Task: estimate the DFT (PBEsol) result for Y on Rh's site in Rh (Fm-3m) (remark: this method missed its lab check).
Answer: change in formation energy at a hydrostatic volume change of -1.5% 247 meV, change in formation energy at a hydrostatic volume change of +1.5% -244 meV, change in formation energy at -2% biaxial strain in the (111) plane 480 meV, change in formation energy at +2% biaxial strain in the (111) plane -485 meV, change in formation energy at -1% strain under uniaxial stress along [100] 61 meV and change in formation energy at +1% strain under uniaxial stress along [100] -66 meV

Q: What does HSE06 hybrid DFT give for Mo substituting for Ga (MoGa) in β-Ga2O3 (#12) (minimum-energy configuration at every charge state) (remark: the supercell may bias an open shell's anisotropy; not checked against measurements)?
A: The change in formation energy at a hydrostatic volume change of -1.5% (charge +1, Fermi level at the valence band top) is 81 meV, the change in formation energy at a hydrostatic volume change of +1.5% (charge +1, Fermi level at the valence band top) is -78 meV, the change in formation energy at -2% biaxial strain in the (001) plane (charge +1, Fermi level at the valence band top) is 140 meV, the change in formation energy at +2% biaxial strain in the (001) plane (charge +1, Fermi level at the valence band top) is -58 meV, the change in formation energy at -1% strain under uniaxial stress along [100] (charge +1, Fermi level at the valence band top) is 4 meV and the change in formation energy at +1% strain under uniaxial stress along [100] (charge +1, Fermi level at the valence band top) is -1 meV.